w-Zn0.67Mg0.33O with 4.17% Sn and 4.17% compensating vacancies on the cation sublattice, cell relaxed to zero stress, single Zn28Mg16Sn2O48 SQS, all units switched together via the layered hexagonal phase; r2SCAN+rVV10; transition-state cell volume normalised by the number of cation sites: 22.81 Å³; ratio of lattice constants c/a at the transition state: 1.351; calculated band gap (at the transition state): 2.02 eV
cyclo[CCH2CH2CCHCH2CHCH]* → cyclo[CCCH2CH2CCHCH2CH]* + H* on Ir(100); optB88-vdW//rev-vdW-DF2 (remark: not checked against measurements); reaction energy relative to isolated adsorbed species, without coadsorbate interactions: -0.49 eV
gaseous La(iPrCp), name: (isopropylcyclopentadienyl)lanthanum; G0W0@ωB97X-D3(BJ)//ωB97X-D3(BJ) (remark: not checked against measurements; a ground state's spin is unsure; spin-contaminated); negative of the energy of occupied level 13 relative to vacuum, counted from the highest, degenerate levels grouped: 17.4 eV; negative of the energy of occupied level 14 relative to vacuum, counted from the highest, degenerate levels grouped: 17.8 eV; negative of the energy of occupied level 15 relative to vacuum, counted from the highest, degenerate levels grouped: 19.5 eV; negative of the energy of occupied level 16 relative to vacuum, counted from the highest, degenerate levels grouped: 22.1 eV; negative of the energy of occupied level 17 relative to vacuum, counted from the highest, degenerate levels grouped: 22.1 eV; negative of the energy of occupied level 18 relative to vacuum, counted from the highest, degenerate levels grouped: 24.4 eV
SiH2I2* on Cl-precovered Ni-terminated δ-Ni2Si(100) (cell axes ordered b < a < c, 5.7 Cl per nm²), supercell area of 1.05 nm²; optB88-vdW//rev-vdW-DF2 (remark: the same calculation in rev-vdW-DF2 missed its lab check on clean surfaces; an adsorbed state may be short-lived; it may split as it lands); adsorption energy E_ads (negative = bound): -1.49 eV
diamond (carbon), Be on a lattice site (Be_C), q = +1, spin state 2S = 3; r2SCAN; interatomic separation r(Be-C) for the 3 C atoms closest to Be: 1.68 Å; force constant k of the Be–C stretch (3 nearest C atoms): 8.9 eV/Å²; Be–C distance (4th nearest C atom): 1.72 Å; Be–C stretching force constant for the 4th nearest C atom: 9.0 eV/Å²
amorphous In-Ga-O with In:Ga = 2:1, O atom (neighbours Ga at 1.95 Å (which has 4 O), In at 2.23 Å (6 O), In at 2.24 Å (5 O), In at 2.35 Å (6 O); 2.42 Å from the defect) at an O vacancy (charge 0; the missing O was bonded to 2 In and 1 Ga; nearest metals In at 1.9 Å, In at 2.1 Å, Ga at 2.2 Å, In at 3.6 Å and In at 3.6 Å); r2SCAN (remark: not checked against measurements; a learned potential made the glass; it may ionize in a larger cell; with the core hole its sign may differ); O 1s binding energy shift without final-state effects, relative to the O average in the defect-free film: 0.54 eV; initial-state oxygen 1s core-electron binding energy minus that of the same atom without the defect: 0.54 eV
Pd-for-Ta substitution in amorphous Ta50C25N25, averaged over sites; r2SCAN (remark: not checked against measurements; a learned potential made the glass); E_f of the substitutional defect relative to bulk Pd and bulk Ta: 1.59 eV
α-quartz silica (P3_221), S–N complex (S_O–N_O), charge 0, spin 1/2, about C1 symmetry, nucleus: S with 2 Si at 2.09 Å, part of the defect, 2.78 Å from the atom with the most spin; r2SCAN on HSE06 geometries; C_Q(³³S): -15.6 MHz; local spin population from Voronoi analysis: 0.177 electrons
amorphous indium gallium zinc oxide with an atomic ratio of In:Ga:Zn = 2:3:1, O atom (bonded to 2 Ga and 1 Zn; to 2 Ga and 2 Zn without the defect; 1.77 Å from the defect) at an O vacancy (charge 0; the missing O was bonded to 2 Ga and 1 Zn; nearest metals Ga at 0.9 Å, Ga at 2.0 Å, Zn at 2.2 Å, Zn at 2.9 Å and Ga at 3.2 Å); r2SCAN (remark: not checked against measurements; a learned potential made the glass; includes a lasting rearrangement of the glass; with the core hole its sign may differ); O 1s binding energy shift without final-state effects, relative to the O average in the defect-free film: 0.77 eV; initial-state oxygen 1s core-electron binding energy minus that of the same atom without the defect: 0.50 eV
F-43m InP containing 3.1×10²⁰ cm⁻³ of Sc_In defects (1.56% of In sites), periodically arranged neutral impurities, cell dimensions from r2SCAN+rVV10 for the undoped crystal, no spin-orbit interaction; TASK on r2SCAN geometries (remark: the same calculation in HSE06 missed its lab check); calculated doping-induced band gap change between the host-like band edges: 0.061 eV
RuCl2(CO)3* → RuCl(CO)3* + Cl* on Al/Ru-terminated RuAl(110); RPBE//rev-vdW-DF2 (remark: the barrier may be too low, as DFT didn't follow the whole path; it probably has a faster way to split); activation energy (E_a) relative to the adsorbed reactant state: 0.13 eV; E_a,app (from the gas-phase reactant): -2.57 eV
magnesium oxide (Fm-3m), Pd substitutional on Mg (Pd_Mg), spin state with total moment 1 μB for defect charge -1 and 0 μB for defect charge -2; r2SCAN (remark: such values missed their lab check); relaxation energy in charge state -1, from the equilibrium geometry of charge state -2: 1.48 eV; Huang–Rhys factor S for relaxation in charge state -1 from the geometry of charge state -2: 43; effective vibrational energy ħΩ of the charge -1 state along the -1/-2 configuration coordinate: 28 meV; relaxation energy in charge state -2, from the equilibrium geometry of charge state -1: 1.30 eV; Huang–Rhys factor S for relaxation in charge state -2 from the geometry of charge state -1: 38; effective vibrational energy ħΩ of the charge -2 state along the -1/-2 configuration coordinate: 27 meV
wurtzite gallium nitride, Mg–Li complex (Mg_Ga–Li_Ga), lowest-energy configuration for each charge state; DD-r2SCAN (remark: the pair may not be bound; not checked against measurements); ε(2-/3-) − E_v: 2.29 eV; pressure coefficient of the (-2/-3) transition level relative to the valence band maximum: 2 meV/GPa; d[E_C − ε(-2/-3)]/dP: 35 meV/GPa
bare (001) surface of the monoclinic polymorph of HfO2, ordered monolayer of the phosphonic acid C6H6F9O3P (R-PO(OH)2 → RPO3H* + H*, R = 1H,1H,2H,2H-perfluorohexyl, H* on a surface anion), 2.53 × 10¹⁴ molecules/cm², 2 per cell; r2SCAN+rVV10 on rev-vdW-DF2 geometries (remark: not checked against measurements; the surface may rebuild to a lower form; protons moved, so the layer isn't quite the equation's product; includes a rearrangement of the surface); average reaction energy per adsorbate (uncoated surface and gas as reference, negative = favourable): -4.84 eV
dimolybdenum carbide (Pbcn), dissolved Be, rich limits from the elemental reference phases or the onset of spontaneous vacancy formation, neglecting secondary compound phases; PBEsol on r2SCAN geometries (remark: the same calculation in r2SCAN missed its lab check); activation energy for Mo-vacancy-mediated diffusion at equilibrium under Mo-rich conditions, referenced to the most stable site: 5.11 eV; Q (V_Mo mechanism, equilibrium, C-rich, from the most stable site): 4.80 eV
amorphous Ga-Zn-O with Ga:Zn = 1:2, Zn atom (bonded to 5 O at 1.95 to 2.12 Å), defect-free, melt-quenched sample 6; r2SCAN with semicore states (remark: such values missed their lab check; a learned potential made the glass); ⁶⁷Zn quadrupolar coupling constant C_Q: -22.6 MHz
vanadium aluminum carbide (P6_3/mmc), K diffusion by exchange with a vacancy, substitutional on the Al site, paired with V_Al; RPBE on r2SCAN geometries (remark: not checked against measurements); E_b(solute–vacancy), with E_b > 0 for attraction: 0.83 eV
3C-SiC (F-43m), Cu on Si's site, 3C polytype, charge 0, spin 3/2, about Td symmetry, nucleus: Si with 4 C at 1.89 Å, 5.34 Å from the atom with the most spin, mean of 12 alike; PBEsol on HSE06 geometries (remark: the isotropic part lacks core polarization); ²⁹Si Fermi contact term: 0.88 MHz; ²⁹Si dipolar hyperfine coupling T (A∥ = a_iso + 2T): -0.10 MHz
WO2Cl2* → WO2Cl* + Cl* on Si-terminated tetragonal WSi2(112) with 8.0 Cl/nm² preadsorbed, supercell area of 1.24 nm²; harmonic transition-state theory on optB88-vdW//rev-vdW-DF2 (remark: the same calculation in rev-vdW-DF2 missed its lab check on clean surfaces' barriers; the layer has a lower arrangement that the search missed; the saddle has no imaginary mode on a rigid slab; the surface itself rearranges; the layer rearranges into a higher form than its reference, and a lower one may exist; may include a further rebuilding of the surface; may be too fast, as any rise to the separated fragments isn't counted); log10 of the probability of reaction per impinging gas molecule at 300 °C, provided the layer does not block it: -3.1
gas-phase dissociation Mg(NHMe)(NEtMe)⁺ → Mg(NHMe) + NEtMe⁺ (rearranged); ωB97M-V//ωB97X-D3(BJ) (remark: not checked against measurements); energy change on dissociation at 0 K: 1.10 eV
alpha-alumina (R-3c), vacancy–La complex (V_O–La_Al), charge -1, spin 1/2, about C1 symmetry, nucleus: O with 4 Al at 1.85 to 1.97 Å, 3.62 Å from the atom with the most spin; r2SCAN on HSE06 geometries; quadrupolar coupling constant χ of oxygen-17: 1.90 MHz; local spin population from Voronoi analysis: 0.035 electrons
silicon dangling bond with three silicon neighbors after fluorine addition, close to the interface of HfSiO4 with Si(001), depth 0.6 Å in the Si, lower (001) face against HfSiO4, interface 2; HISS (remark: one site in one model; shallow levels aren't counted; a lower structure may be missing); stable charge state throughout the Si band gap: 0.00 e
monolayer CuLaP2Se6 with a CuInP2S6-type structure, relaxed from a polar start, dipole pointing up; PBEsol (remark: the same calculation in r2SCAN+rVV10 missed its lab check; another form is lower than the polar one); upward off-centering of the mobile cation from the layer center: 1.191 Å
the reaction Rh(acac)(cod)* → Rh(cyclo[CH2CH2CHCHCH2CHCHCH])(acac)* + H* on Rh(111) precovered with 5.1 O per nm², 1.57 nm² cell, acac: acetylacetonate, cod: 1,5-cyclooctadiene; harmonic transition-state theory on RPBE//rev-vdW-DF2 (remark: may be too fast, as any rise to the separated fragments isn't counted; the reactant is unbound in this method, so this means little); log10(k_1/s⁻¹), forward step, T = 200 °C: 0.0; log10(k_1/s⁻¹), forward step, T = 300 °C: 2.2; log10(k_1/s⁻¹), forward step, T = 400 °C: 3.7